Relaxed structures from a DFT study of a Si vacancy near the interface of SiO2 on 4H-SiC(11-20)

They can include metastable forms and reference structures, such as a clean host or a free molecule. Learned potentials proposed many of the starting structures, and made any amorphous part.

A periodic cell (C80H4O57Si105, net moment 2 μB), relaxed in r2SCAN:
246
Lattice="10.6618 0 0 0 10.0772 0 0.455 0.5969 26.1351" pbc="T T T"
C 8.092 2.113 0.51
Si 2.796 0.161 0.63
C 2.811 2.079 0.578
C 6.404 9.519 0.6
Si 8.105 0.212 0.706
Si 4.562 5.186 0.715
C 4.542 7.075 0.671
C 10.043 7.223 0.745
Si 6.331 7.624 0.659
Si 1.005 2.63 0.75
Si 6.318 2.723 0.755
C 0.922 4.528 0.767
C 6.328 4.594 0.802
Si 9.912 5.353 0.774
C 1.084 9.516 0.771
Si 1.166 7.67 0.901
Si 9.008 2.726 2.125
Si 5.437 0.146 2.152
Si 0.113 0.169 2.225
C 5.45 2.033 2.243
C 0.106 2.051 2.247
Si 3.685 2.664 2.178
C 3.674 4.546 2.232
C 7.259 7.103 2.213
Si 9.034 7.767 2.231
C 3.667 9.612 2.197
C 9.001 9.654 2.219
C 9.016 4.616 2.255
Si 1.901 5.155 2.28
Si 7.238 5.219 2.297
Si 3.709 7.707 2.256
C 1.975 7.024 2.375
Si 2.789 0.158 3.746
Si 8.116 0.186 3.748
C 2.781 2.049 3.733
C 8.121 2.079 3.706
C 6.346 9.606 3.712
Si 1 2.67 3.784
Si 6.339 2.672 3.769
C 1.005 4.551 3.808
C 6.337 4.562 3.8
Si 4.566 5.188 3.776
Si 9.899 5.203 3.795
C 4.602 7.088 3.774
C 9.904 7.104 3.776
Si 1.024 7.709 3.822
Si 6.368 7.722 3.756
C 1.016 9.599 3.76
Si 0.122 0.153 5.302
Si 5.452 0.152 5.273
C 0.117 2.044 5.315
C 5.451 2.044 5.298
Si 3.672 2.668 5.288
Si 9.005 2.678 5.278
C 3.675 4.557 5.309
C 9.007 4.565 5.316
Si 1.901 5.187 5.331
Si 7.231 5.192 5.324
C 1.911 7.083 5.343
C 7.243 7.088 5.295
Si 3.687 7.708 5.305
Si 9.012 7.719 5.307
C 3.677 9.598 5.287
C 9.002 9.609 5.285
C 2.783 2.042 6.833
C 8.114 2.046 6.819
Si 6.337 2.666 6.836
Si 4.566 5.184 6.848
Si 9.898 5.189 6.848
C 4.572 7.08 6.835
C 9.903 7.085 6.841
Si 6.347 7.707 6.825
C 1.01 9.595 6.841
C 6.34 9.595 6.816
Si 2.786 10.225 6.834
Si 8.116 10.229 6.823
Si 1.007 2.666 6.856
C 1.01 4.554 6.861
C 6.34 4.554 6.853
Si 1.016 7.707 6.863
C 5.447 2.037 8.368
C 10.78 2.04 8.399
Si 3.669 2.659 8.381
Si 9.004 2.665 8.367
C 3.675 4.547 8.384
C 9.009 4.553 8.375
Si 1.902 5.182 8.396
Si 7.232 5.182 8.386
C 1.905 7.077 8.392
C 7.238 7.075 8.352
Si 3.679 7.7 8.368
Si 9.013 7.703 8.375
C 3.672 9.59 8.373
C 9.004 9.591 8.355
Si 5.448 10.22 8.362
Si 10.781 10.223 8.381
C 2.775 2.03 9.925
C 8.114 2.034 9.899
Si 6.334 2.654 9.906
C 1.019 4.547 9.934
C 6.338 4.542 9.926
Si 4.565 5.172 9.921
Si 9.905 5.181 9.906
C 4.568 7.068 9.891
C 9.912 7.072 9.908
Si 1.018 7.699 9.928
Si 6.348 7.695 9.877
C 1.005 9.591 9.92
C 6.335 9.583 9.898
Si 2.779 10.214 9.92
Si 8.115 10.215 9.887
Si 1.005 2.661 9.951
C 5.426 2.017 11.422
Si 9.002 2.656 11.439
C 9.012 4.545 11.421
C 7.262 7.067 11.381
Si 3.682 7.684 11.424
Si 9.033 7.697 11.448
C 9.006 9.581 11.405
Si 5.429 10.209 11.438
C 10.783 2.048 11.52
Si 3.658 2.639 11.473
C 3.684 4.523 11.467
Si 1.897 5.176 11.481
Si 7.247 5.174 11.452
C 1.903 7.071 11.469
C 3.664 9.575 11.463
Si 10.782 10.226 11.462
C 8.061 1.982 12.93
C 4.655 7.001 12.881
Si 6.373 7.701 12.866
Si 8.076 10.189 12.908
C 2.783 2.031 13.043
Si 6.319 2.615 12.964
C 6.419 4.498 13.041
C 1.004 4.587 13.037
Si 4.606 5.129 12.984
Si 9.842 5.206 12.966
C 9.877 7.096 13.035
Si 1.012 7.71 13.018
C 1.01 9.591 12.995
C 6.304 9.564 12.971
Si 2.785 10.202 13.031
Si 1.016 2.692 13.1
O 7.298 7.203 14.127
C 7.223 4.648 14.323
C 5.362 1.931 14.394
Si 8.896 2.639 14.412
C 8.768 4.516 14.4
Si 3.841 7.583 14.394
C 8.974 9.566 14.377
C 2.024 7.176 14.531
C 3.746 9.426 14.524
Si 10.686 10.176 14.469
C 10.671 1.993 14.588
Si 3.678 2.676 14.597
C 3.685 4.571 14.593
Si 1.873 5.312 14.568
Si 8.835 7.713 14.583
Si 5.458 10.171 14.571
H 8.533 10.083 15.232
O 6.501 4.898 15.481
O 0.752 4.989 15.715
O 4.671 6.904 15.675
H 2.985 2.189 15.809
Si 9.789 5.208 15.843
Si 4.905 5.279 15.831
O 9.507 6.805 15.816
O 0.533 9.422 15.834
O 3.072 9.407 15.839
O 8.377 2.215 15.94
O 10.931 2.346 16.013
Si 1.763 8.375 15.96
O 6.135 9.587 15.959
Si 7.191 8.412 16.399
Si 9.595 2.706 16.931
O 9.453 4.325 17.173
O 4.629 4.818 17.349
O 1.653 7.62 17.377
O 6.802 7.658 17.788
O 9.6 1.997 18.354
Si 4.659 4.364 18.896
Si 1.784 7.854 18.967
O 4.078 2.873 19.096
O 8.629 9.027 19.125
O 3.375 8.104 19.215
Si 7.17 8.313 19.228
O 6.191 4.373 19.395
O 0.685 8.978 19.398
O 5.92 9.312 19.458
O 3.647 10.499 19.619
O 3.775 5.328 19.833
Si 9.34 2.145 19.942
O 1.458 6.535 19.852
Si 4.388 9.132 19.95
Si 3.344 1.883 20.133
O 1.758 2.154 20.145
Si 9.918 9.293 20.099
O 7.793 2.47 20.232
O 7.248 7.24 20.394
O 9.815 0.749 20.577
O 10.201 3.3 20.666
Si 6.927 3.747 20.693
Si 2.524 5.73 20.775
Si 1.016 3.055 21.262
O 1.773 4.465 21.408
O 7.801 4.917 21.365
O 9.775 8.43 21.446
O 4.51 8.699 21.501
O 3.772 1.945 21.689
Si 7.228 6.368 21.743
O 5.873 3.336 21.821
O 3.08 6.586 22.029
O 5.699 6.394 22.272
Si 4.425 7.385 22.436
Si 5.021 2.262 22.647
O 1.023 2.341 22.729
O 5.893 0.947 22.949
O 8.207 6.972 22.872
Si 9.027 8.364 22.87
O 7.979 9.564 23.134
Si 7.173 0.663 23.904
O 8.07 2.02 23.916
O 4.514 2.885 24.035
O 10.032 3.763 24.027
O 4.413 7.892 23.956
O 10.188 8.311 23.989
Si 0.857 3.137 24.133
O 2.219 4.028 24.329
O 7.585 4.556 24.427
Si 8.638 3.296 24.736
Si 3.628 3.666 25.117
Si 3.952 8.355 25.411
Si 10.314 8.995 25.432
O 6.462 10.467 25.363
O 4.311 5.093 25.525
Si 7.762 5.795 25.494
O 7.436 7.418 25.466
O 0.975 9.967 25.546
O 3.865 9.993 25.494
O 9.149 10.117 25.524
O 0.758 2.451 25.605
H 6.005 2.88 25.726
O 9.373 5.654 25.667
O 2.462 7.745 25.716
H 1.904 5.523 26.033

A periodic cell (C80H4O57Si105, charge -2, net moment 2 μB), relaxed in r2SCAN:
246
Lattice="10.6618 0 0 0 10.0772 0 0.455 0.5969 26.1351" pbc="T T T"
C 8.115 2.12 0.514
Si 2.812 0.161 0.629
C 2.839 2.085 0.584
C 6.42 9.534 0.603
Si 8.128 0.215 0.712
Si 4.582 5.197 0.722
C 4.554 7.08 0.655
C 10.055 7.232 0.736
Si 6.341 7.642 0.671
C 1.092 9.523 0.742
Si 1.038 2.645 0.779
Si 6.339 2.729 0.772
C 0.944 4.54 0.772
C 6.348 4.602 0.811
Si 9.931 5.362 0.784
Si 1.179 7.68 0.897
Si 9.037 2.739 2.136
Si 5.457 0.138 2.154
Si 0.146 0.182 2.219
Si 3.71 2.676 2.19
C 3.696 4.561 2.237
C 7.279 7.117 2.214
Si 9.051 7.782 2.236
C 3.683 9.624 2.189
C 9.025 9.67 2.222
C 5.474 2.041 2.254
C 0.135 2.065 2.261
C 9.04 4.629 2.26
Si 1.923 5.175 2.289
Si 7.262 5.237 2.306
Si 3.742 7.731 2.257
C 1.992 7.045 2.373
Si 2.809 0.177 3.737
C 2.81 2.07 3.74
C 8.15 2.101 3.712
C 6.369 9.634 3.72
Si 8.135 0.208 3.766
Si 1.029 2.69 3.796
Si 6.366 2.693 3.78
C 1.029 4.572 3.815
C 6.363 4.585 3.805
Si 4.59 5.214 3.784
Si 9.922 5.226 3.803
C 4.618 7.109 3.779
C 9.921 7.124 3.777
Si 1.042 7.735 3.833
Si 6.382 7.754 3.753
C 1.037 9.62 3.756
Si 0.148 0.167 5.307
Si 5.486 0.184 5.28
C 0.144 2.067 5.323
C 5.479 2.076 5.309
Si 3.702 2.695 5.294
Si 9.033 2.706 5.29
C 3.703 4.585 5.315
C 9.033 4.594 5.325
Si 1.929 5.218 5.338
Si 7.255 5.226 5.332
C 1.933 7.11 5.348
C 7.261 7.122 5.307
Si 3.709 7.739 5.312
Si 9.037 7.751 5.317
C 3.703 9.628 5.288
C 9.029 9.637 5.294
Si 2.815 0.182 6.84
Si 8.139 0.187 6.829
C 2.812 2.076 6.832
C 8.143 2.081 6.831
Si 6.366 2.704 6.849
C 4.595 7.116 6.844
C 1.038 9.632 6.849
C 6.365 9.629 6.821
Si 1.035 2.7 6.863
C 1.039 4.59 6.867
C 6.37 4.593 6.858
Si 4.594 5.222 6.855
Si 9.925 5.226 6.859
C 9.922 7.121 6.856
Si 1.037 7.746 6.866
Si 6.369 7.746 6.851
C 5.478 2.078 8.383
C 10.806 2.083 8.403
Si 3.7 2.701 8.377
Si 9.03 2.708 8.382
C 3.706 4.59 8.389
C 9.039 4.595 8.383
Si 1.93 5.224 8.406
Si 7.262 5.226 8.396
C 1.928 7.121 8.402
C 7.261 7.12 8.391
Si 3.709 7.743 8.385
Si 9.034 7.747 8.394
C 3.701 9.63 8.376
C 9.032 9.636 8.371
Si 0.148 10.267 8.389
Si 5.479 10.255 8.364
C 2.804 2.075 9.905
C 8.141 2.085 9.918
Si 6.363 2.717 9.931
C 1.041 4.596 9.94
C 6.386 4.604 9.923
Si 4.607 5.216 9.933
Si 9.925 5.227 9.923
C 4.596 7.113 9.915
C 9.925 7.123 9.932
Si 1.036 7.748 9.939
Si 6.374 7.743 9.934
C 1.029 9.639 9.929
C 6.368 9.631 9.891
Si 2.805 10.258 9.914
Si 8.144 10.267 9.909
Si 1.033 2.71 9.951
C 5.458 2.078 11.449
Si 3.694 2.704 11.436
C 9.052 4.602 11.445
Si 3.702 7.725 11.447
C 3.695 9.614 11.45
C 9.036 9.641 11.44
Si 5.453 10.284 11.401
C 10.802 2.102 11.515
Si 9.027 2.719 11.462
C 3.703 4.584 11.459
Si 1.945 5.23 11.479
Si 7.264 5.213 11.519
C 1.917 7.124 11.475
C 7.279 7.123 11.495
Si 9.047 7.755 11.481
Si 10.81 10.279 11.476
C 2.774 2.046 12.931
C 6.346 4.531 12.933
C 4.643 7.046 12.929
C 6.323 9.676 12.89
C 8.113 2.062 12.976
Si 6.364 2.717 13.016
C 1.107 4.653 13.044
Si 4.644 5.157 13.017
Si 9.941 5.25 12.975
Si 1.05 7.763 13.033
Si 6.347 7.795 12.979
C 1.04 9.64 13.014
Si 2.815 10.242 12.999
Si 8.115 10.261 12.955
Si 1.048 2.755 13.074
C 9.899 7.145 13.055
Si 8.982 2.762 14.432
C 9.188 4.557 14.449
Si 3.853 7.676 14.431
C 9.044 9.631 14.445
Si 3.624 2.59 14.453
C 2.065 7.234 14.536
C 3.789 9.522 14.511
Si 5.561 10.167 14.521
Si 10.746 10.256 14.506
C 5.435 2.037 14.572
C 10.758 2.057 14.589
C 3.731 4.5 14.595
Si 1.988 5.342 14.61
Si 8.958 7.788 14.603
C 7.053 7.797 14.767
H 8.559 10.054 15.329
O 6.562 9.147 15.438
H 2.954 2.079 15.667
O 5.67 2.82 15.799
O 4.592 7.204 15.843
O 3.089 9.506 15.825
O 0.95 5.131 15.851
Si 9.975 5.324 15.893
O 9.594 6.931 15.892
O 0.582 9.492 15.874
O 8.483 2.322 15.961
O 0.375 2.456 16
Si 5.005 4.33 15.972
O 6.293 5.309 16.041
Si 1.804 8.434 15.959
Si 6.191 6.921 16.12
Si 9.704 2.825 16.923
O 9.597 4.437 17.225
O 4.256 4.464 17.415
O 1.662 7.631 17.351
O 6.788 7.3 17.589
O 9.706 2.08 18.335
Si 1.708 7.766 18.947
Si 4.511 4.19 18.968
Si 7.089 8.078 18.961
O 8.56 8.787 18.959
O 5.816 9.08 19.154
O 4.096 2.681 19.314
O 6.072 4.353 19.35
O 3.295 7.955 19.253
O 0.596 8.883 19.361
O 3.583 10.342 19.704
O 1.358 6.445 19.83
Si 9.284 2.091 19.883
O 3.648 5.176 19.896
Si 4.375 8.974 19.879
Si 9.783 9.158 19.982
O 7.734 2.465 20.096
Si 3.291 1.704 20.284
O 1.717 2.044 20.257
O 7.11 7.139 20.27
O 9.61 0.618 20.42
Si 6.849 3.704 20.616
O 10.121 3.145 20.773
Si 2.41 5.667 20.797
Si 0.951 2.969 21.339
O 7.725 4.862 21.314
O 9.689 8.364 21.381
O 4.62 8.58 21.425
O 1.64 4.422 21.462
O 5.792 3.243 21.727
Si 7.147 6.326 21.658
O 3.712 1.761 21.838
O 3.006 6.577 22.004
O 5.635 6.284 22.25
Si 4.395 7.317 22.41
Si 5.013 2.209 22.671
O 1.009 2.269 22.807
O 8.105 6.972 22.787
Si 8.981 8.332 22.829
O 5.933 0.934 22.962
O 7.998 9.573 23.118
Si 7.218 0.671 23.914
O 8.107 2.034 23.908
O 4.377 7.877 23.915
O 4.565 2.91 24.04
O 10.139 8.278 23.961
O 10.062 3.778 24.051
Si 0.874 3.125 24.177
O 2.249 4.003 24.328
O 7.611 4.566 24.43
Si 8.661 3.308 24.751
Si 3.659 3.664 25.133
Si 3.961 8.349 25.394
Si 10.31 8.982 25.407
O 6.493 10.493 25.36
O 4.33 5.1 25.528
Si 7.777 5.802 25.508
O 7.451 7.423 25.466
O 0.977 9.954 25.506
O 3.878 9.988 25.477
O 9.154 10.117 25.514
O 0.774 2.455 25.646
H 6.029 2.896 25.736
O 9.389 5.66 25.675
O 2.471 7.742 25.709
H 1.929 5.534 26.039

A periodic cell (C80H4O57Si105, charge -3, net moment 1 μB), relaxed in r2SCAN:
246
Lattice="10.6618 0 0 0 10.0772 0 0.455 0.5969 26.1351" pbc="T T T"
C 8.112 2.117 0.512
Si 2.809 0.157 0.63
C 2.838 2.081 0.58
C 4.546 7.072 0.65
C 6.41 9.536 0.594
Si 8.12 0.21 0.711
Si 4.578 5.193 0.722
C 10.052 7.229 0.736
Si 6.327 7.648 0.677
C 1.088 9.52 0.738
Si 1.037 2.64 0.777
Si 6.335 2.724 0.774
C 0.941 4.536 0.77
C 6.345 4.598 0.811
Si 9.927 5.359 0.786
Si 1.178 7.675 0.898
Si 9.034 2.735 2.137
Si 5.451 0.115 2.151
Si 0.143 0.178 2.218
Si 3.71 2.67 2.19
C 3.692 4.555 2.235
C 7.277 7.113 2.21
Si 9.046 7.779 2.236
C 3.671 9.623 2.188
C 9.02 9.667 2.221
C 5.472 2.032 2.253
C 0.133 2.06 2.257
C 9.037 4.624 2.26
Si 1.92 5.174 2.289
Si 7.258 5.235 2.305
Si 3.755 7.735 2.255
C 1.993 7.042 2.371
Si 2.804 0.174 3.735
C 2.805 2.067 3.738
C 8.147 2.1 3.711
Si 6.373 7.758 3.742
C 6.368 9.638 3.727
Si 8.13 0.206 3.768
Si 1.025 2.687 3.795
Si 6.36 2.688 3.778
C 1.025 4.57 3.812
C 6.358 4.582 3.802
Si 4.585 5.211 3.784
Si 9.917 5.223 3.805
C 4.613 7.103 3.781
C 9.917 7.122 3.776
Si 1.041 7.73 3.83
C 1.03 9.615 3.757
Si 0.142 0.168 5.309
Si 5.482 0.183 5.283
C 0.139 2.066 5.32
C 5.473 2.075 5.307
Si 3.695 2.693 5.295
Si 9.027 2.705 5.292
C 3.696 4.581 5.312
C 9.027 4.593 5.324
Si 1.923 5.215 5.34
Si 7.249 5.226 5.331
C 1.928 7.108 5.346
C 7.255 7.121 5.3
Si 3.706 7.736 5.311
Si 9.029 7.747 5.318
C 3.698 9.626 5.285
C 9.024 9.635 5.294
Si 2.811 0.178 6.84
Si 8.134 0.185 6.835
C 2.805 2.073 6.829
C 8.136 2.08 6.829
C 4.59 7.114 6.842
C 1.033 9.63 6.847
C 6.359 9.627 6.822
Si 1.027 2.698 6.865
Si 6.358 2.703 6.851
C 1.031 4.587 6.864
C 6.363 4.592 6.851
Si 4.588 5.218 6.856
Si 9.917 5.223 6.866
C 9.918 7.119 6.853
Si 1.033 7.742 6.871
Si 6.366 7.742 6.851
C 5.472 2.077 8.379
C 10.798 2.081 8.399
Si 3.693 2.699 8.379
Si 9.022 2.707 8.39
C 3.697 4.588 8.382
C 9.029 4.594 8.385
Si 1.921 5.22 8.411
Si 7.253 5.222 8.4
C 1.923 7.118 8.4
C 7.256 7.117 8.386
Si 3.704 7.739 8.387
Si 9.028 7.744 8.4
C 3.696 9.627 8.373
C 9.026 9.634 8.371
Si 5.474 10.256 8.369
Si 10.802 10.265 8.393
C 2.795 2.072 9.899
C 8.136 2.084 9.919
Si 6.357 2.719 9.937
C 1.024 4.596 9.934
C 6.381 4.603 9.915
Si 4.602 5.21 9.935
Si 9.909 5.223 9.942
C 4.593 7.11 9.909
C 9.918 7.122 9.932
Si 1.029 7.745 9.942
Si 6.373 7.737 9.941
C 1.023 9.637 9.926
C 6.364 9.626 9.889
Si 2.8 10.257 9.918
Si 8.138 10.267 9.917
Si 1.024 2.711 9.956
C 5.453 2.071 11.444
Si 3.692 2.706 11.433
C 3.68 4.584 11.438
Si 3.698 7.721 11.446
C 3.691 9.611 11.444
C 9.031 9.641 11.442
Si 5.45 10.284 11.403
C 10.797 2.103 11.512
Si 9.018 2.726 11.478
C 9.04 4.603 11.461
Si 1.935 5.225 11.479
Si 7.238 5.2 11.55
C 1.914 7.122 11.467
C 7.276 7.119 11.491
Si 9.042 7.75 11.492
Si 10.804 10.282 11.481
C 2.772 2.046 12.923
C 6.315 4.546 12.941
C 4.639 7.043 12.917
C 6.324 9.67 12.887
C 8.111 2.079 12.99
Si 6.358 2.753 13.016
C 1.111 4.657 13.038
Si 4.645 5.143 12.991
Si 9.927 5.235 13.027
Si 1.044 7.76 13.028
Si 6.348 7.782 12.98
C 1.038 9.638 13.01
Si 2.811 10.243 12.995
Si 8.114 10.276 12.967
Si 1.044 2.762 13.078
C 9.904 7.144 13.052
Si 3.624 2.591 14.445
Si 8.993 2.826 14.444
Si 3.852 7.672 14.418
C 9.045 9.625 14.446
C 9.175 4.592 14.488
C 2.067 7.236 14.525
C 3.792 9.519 14.503
Si 5.564 10.168 14.514
Si 10.743 10.262 14.506
C 5.433 2.035 14.565
C 10.761 2.05 14.585
C 3.731 4.498 14.582
Si 1.992 5.337 14.609
Si 8.973 7.773 14.611
C 7.062 7.788 14.766
H 8.566 10.056 15.33
O 6.56 9.145 15.435
H 2.951 2.075 15.655
O 5.669 2.817 15.795
O 4.593 7.203 15.832
O 3.092 9.505 15.817
O 0.996 5.152 15.881
Si 10.001 5.317 15.874
O 9.652 6.953 15.898
Si 1.804 8.434 15.943
O 0.586 9.495 15.873
O 8.504 2.333 15.974
O 0.398 2.453 15.993
Si 5.008 4.329 15.951
O 6.285 5.308 16.094
Si 6.191 6.918 16.113
Si 9.733 2.848 16.912
O 9.647 4.451 17.245
O 1.681 7.647 17.349
O 4.236 4.441 17.399
O 6.777 7.328 17.586
O 9.738 2.088 18.329
Si 4.502 4.178 18.944
Si 1.71 7.772 18.939
Si 7.082 8.099 18.952
O 8.555 8.805 18.961
O 5.81 9.103 19.166
O 4.129 2.658 19.307
O 6.058 4.372 19.344
O 3.299 7.944 19.269
O 0.598 8.891 19.359
O 3.549 10.333 19.722
O 1.351 6.453 19.826
Si 9.29 2.102 19.862
O 3.619 5.136 19.886
Si 4.368 8.978 19.884
Si 9.784 9.172 19.974
O 7.736 2.481 20.07
O 1.727 2.082 20.25
Si 3.293 1.712 20.279
O 7.105 7.158 20.264
O 9.608 0.63 20.416
Si 6.85 3.716 20.595
O 10.113 3.15 20.776
Si 2.4 5.667 20.787
Si 0.944 2.986 21.336
O 7.726 4.873 21.294
O 9.695 8.377 21.376
O 4.62 8.589 21.433
O 1.613 4.445 21.479
Si 7.148 6.335 21.643
O 5.803 3.252 21.718
O 3.716 1.774 21.834
O 3.013 6.574 21.99
O 5.638 6.288 22.244
Si 4.395 7.318 22.406
Si 5.021 2.22 22.661
O 1.007 2.272 22.8
O 8.108 6.977 22.774
Si 8.983 8.337 22.82
O 5.942 0.944 22.946
O 8.001 9.578 23.109
Si 7.223 0.678 23.904
O 8.118 2.039 23.899
O 4.37 7.869 23.913
O 4.572 2.913 24.033
O 10.136 8.276 23.959
O 10.066 3.783 24.053
Si 0.875 3.124 24.173
O 2.252 3.998 24.325
O 7.611 4.567 24.428
Si 8.662 3.31 24.752
Si 3.663 3.659 25.131
O 6.496 10.506 25.346
Si 3.956 8.342 25.394
Si 10.305 8.977 25.407
O 4.329 5.095 25.525
Si 7.771 5.803 25.509
O 7.442 7.42 25.465
O 0.971 9.949 25.502
O 3.874 9.982 25.476
O 9.15 10.114 25.514
O 0.774 2.452 25.641
H 6.029 2.898 25.734
O 9.384 5.659 25.677
O 2.464 7.737 25.705
H 1.926 5.53 26.038

A periodic cell (C80H4O57Si105, charge -4), relaxed in r2SCAN:
246
Lattice="10.6618 0 0 0 10.0772 0 0.455 0.5969 26.1351" pbc="T T T"
C 8.112 2.113 0.508
Si 2.805 0.152 0.636
C 2.84 2.077 0.581
C 4.536 7.062 0.648
C 6.394 9.542 0.582
Si 8.113 0.202 0.709
Si 4.577 5.19 0.728
C 10.047 7.226 0.734
Si 6.309 7.66 0.688
C 1.084 9.517 0.727
Si 1.043 2.638 0.786
Si 6.333 2.717 0.779
C 0.939 4.532 0.768
C 6.343 4.591 0.814
Si 9.925 5.357 0.79
Si 1.173 7.673 0.9
Si 5.447 0.09 2.142
Si 9.038 2.73 2.136
Si 0.148 0.174 2.211
Si 3.711 2.664 2.193
C 3.688 4.549 2.236
C 7.273 7.109 2.204
Si 9.036 7.777 2.237
C 3.667 9.617 2.185
C 9.017 9.665 2.217
C 5.473 2.022 2.255
C 0.137 2.054 2.258
C 9.037 4.618 2.26
Si 1.917 5.173 2.29
Si 7.258 5.234 2.306
Si 3.763 7.739 2.257
C 1.987 7.04 2.371
Si 2.799 0.168 3.724
C 2.808 2.061 3.742
C 8.15 2.096 3.71
Si 6.36 7.766 3.724
C 6.365 9.643 3.733
Si 8.123 0.203 3.774
Si 1.028 2.682 3.794
Si 6.362 2.684 3.776
C 1.022 4.565 3.813
C 6.357 4.579 3.802
Si 4.582 5.211 3.784
Si 9.914 5.221 3.803
C 4.604 7.098 3.785
C 9.907 7.118 3.774
Si 1.031 7.73 3.833
C 1.024 9.61 3.754
Si 0.14 0.154 5.306
Si 5.486 0.184 5.283
C 0.14 2.058 5.32
C 5.475 2.075 5.308
Si 3.698 2.688 5.294
Si 9.028 2.701 5.289
C 3.696 4.576 5.314
C 9.024 4.589 5.325
Si 1.923 5.214 5.336
Si 7.245 5.228 5.327
C 1.922 7.104 5.345
C 7.244 7.123 5.296
Si 3.698 7.735 5.307
Si 9.023 7.748 5.313
C 3.695 9.625 5.286
C 9.022 9.632 5.295
Si 2.81 0.175 6.84
Si 8.128 0.18 6.827
C 2.805 2.07 6.83
C 8.136 2.076 6.83
Si 6.359 2.701 6.848
C 4.583 7.112 6.84
Si 6.359 7.742 6.847
C 6.354 9.624 6.826
Si 1.028 2.693 6.861
C 1.03 4.584 6.864
C 6.361 4.59 6.852
Si 4.585 5.218 6.851
Si 9.915 5.222 6.862
C 9.909 7.116 6.854
Si 1.025 7.743 6.86
C 1.032 9.628 6.851
C 5.471 2.072 8.381
C 10.797 2.078 8.4
Si 3.692 2.696 8.375
Si 9.021 2.704 8.385
C 3.695 4.586 8.383
C 9.028 4.591 8.385
Si 1.918 5.219 8.405
Si 7.25 5.221 8.396
C 1.917 7.117 8.398
C 7.251 7.115 8.386
Si 3.701 7.739 8.382
Si 9.022 7.743 8.394
C 3.692 9.625 8.377
C 9.024 9.633 8.373
Si 5.471 10.248 8.368
Si 10.802 10.263 8.39
C 2.794 2.07 9.901
C 8.134 2.082 9.92
Si 6.355 2.715 9.932
C 1.022 4.594 9.935
C 6.379 4.601 9.916
Si 4.599 5.209 9.929
Si 9.906 5.222 9.937
C 4.588 7.108 9.909
C 9.914 7.12 9.931
Si 1.026 7.743 9.937
Si 6.368 7.737 9.933
C 1.02 9.634 9.929
C 6.362 9.625 9.894
Si 2.797 10.254 9.913
Si 8.137 10.264 9.915
Si 1.022 2.708 9.951
C 5.451 2.069 11.446
Si 3.689 2.703 11.429
C 3.678 4.582 11.438
Si 3.694 7.721 11.441
C 3.688 9.61 11.447
C 9.028 9.639 11.445
Si 5.448 10.282 11.402
C 10.795 2.1 11.513
Si 9.015 2.723 11.474
C 9.038 4.601 11.461
Si 1.933 5.223 11.474
Si 7.235 5.198 11.546
C 1.911 7.12 11.466
C 7.273 7.117 11.49
Si 9.039 7.748 11.486
Si 10.802 10.278 11.477
C 2.769 2.043 12.923
C 6.314 4.545 12.943
C 4.637 7.042 12.915
C 6.322 9.668 12.889
C 8.108 2.077 12.991
Si 6.355 2.751 13.012
C 1.108 4.655 13.037
Si 4.643 5.142 12.985
Si 9.924 5.232 13.023
Si 1.042 7.759 13.022
Si 6.346 7.781 12.975
C 1.036 9.636 13.011
Si 2.809 10.241 12.995
Si 8.113 10.272 12.965
Si 1.041 2.759 13.074
C 9.901 7.141 13.051
Si 3.621 2.589 14.441
Si 8.99 2.823 14.441
Si 3.85 7.671 14.413
C 9.043 9.622 14.448
C 9.175 4.589 14.488
C 2.065 7.234 14.523
C 3.79 9.518 14.504
Si 5.561 10.165 14.512
Si 10.742 10.259 14.504
C 5.429 2.034 14.562
C 10.758 2.047 14.585
C 3.729 4.497 14.578
Si 1.99 5.335 14.603
Si 8.972 7.77 14.606
C 7.061 7.783 14.762
H 8.565 10.051 15.333
O 6.555 9.14 15.439
H 2.95 2.078 15.655
O 5.666 2.816 15.794
O 4.59 7.199 15.829
O 3.092 9.499 15.823
Si 5.005 4.329 15.944
O 0.997 5.15 15.879
Si 10.001 5.316 15.87
O 9.651 6.951 15.897
Si 1.802 8.431 15.938
O 0.586 9.494 15.874
O 8.501 2.333 15.975
O 0.395 2.449 15.996
O 6.283 5.307 16.096
Si 6.188 6.918 16.107
Si 9.73 2.848 16.91
O 9.648 4.452 17.245
O 1.677 7.641 17.345
O 4.231 4.44 17.392
O 6.775 7.327 17.582
O 9.73 2.091 18.33
Si 4.498 4.183 18.937
Si 1.706 7.774 18.933
Si 7.08 8.097 18.947
O 8.552 8.806 18.958
O 5.809 9.103 19.162
O 4.103 2.672 19.308
O 6.059 4.362 19.328
O 3.294 7.954 19.263
O 0.595 8.894 19.35
O 3.56 10.34 19.714
O 1.35 6.455 19.822
Si 9.286 2.102 19.865
O 3.629 5.161 19.872
Si 4.367 8.98 19.883
Si 9.782 9.17 19.973
O 7.732 2.48 20.076
Si 3.288 1.711 20.283
O 1.716 2.06 20.258
O 7.1 7.155 20.256
O 9.605 0.629 20.414
Si 6.842 3.718 20.591
O 10.113 3.151 20.774
Si 2.404 5.669 20.779
Si 0.943 2.979 21.341
O 7.72 4.877 21.285
O 9.702 8.368 21.369
O 4.614 8.588 21.43
O 1.626 4.434 21.456
Si 7.141 6.338 21.64
O 5.782 3.269 21.705
O 3.717 1.771 21.834
O 3.007 6.577 21.983
O 5.63 6.288 22.232
Si 4.389 7.319 22.41
Si 5.024 2.224 22.659
O 1.005 2.275 22.804
O 8.101 6.986 22.762
Si 8.985 8.339 22.816
O 5.969 0.96 22.91
O 8.016 9.594 23.076
Si 7.242 0.691 23.887
O 8.137 2.053 23.877
O 4.361 7.864 23.912
O 4.575 2.909 24.03
O 10.13 8.268 23.955
O 10.074 3.792 24.055
Si 0.88 3.127 24.183
O 2.262 3.992 24.317
O 7.614 4.571 24.424
Si 8.667 3.317 24.756
Si 3.669 3.653 25.139
O 6.505 10.519 25.313
Si 3.949 8.337 25.402
Si 10.298 8.973 25.408
O 4.333 5.092 25.522
Si 7.765 5.804 25.518
O 7.428 7.416 25.464
O 0.966 9.938 25.481
O 3.869 9.975 25.47
O 9.14 10.11 25.503
O 0.779 2.452 25.644
H 6.028 2.901 25.734
O 9.38 5.656 25.681
O 2.456 7.729 25.703
H 1.927 5.528 26.039
